- CaAgPO4 in I-4, #82: HSE06 hybrid DFT calculated smallest direct gap 4.595 eV